Crystal; Space group; Theory; Result
tetragonal SnMgCa₂N; P4/mmm; r²SCAN; "shortest Mg–N bond length 2.08 angstrom; shortest Ca–N bond length 2.52 angstrom; shortest Ca–Sn bond length 3.27 angstrom"
rhombohedral Zr₄C₂S; R-3m; r²SCAN; "ρ × λ (worst axis) 139 ×10⁻¹⁶ Ω m²; degree of transport spin polarisation 19 %"
tetragonal InPdRhTi; I-4m2; r²SCAN; "Bader volume averaged over Ti sites 10.1 Å³; Bader volume averaged over Rh sites 19.1 Å³; Bader volume averaged over Pd sites 18.2 Å³; Bader volume averaged over In sites 15.8 Å³"
rhombohedral K₂GeI₆O₁₈; R-3; r²SCAN; "me* in the ab plane 1.2 m_0; electron effective mass along c 1.5 m_0"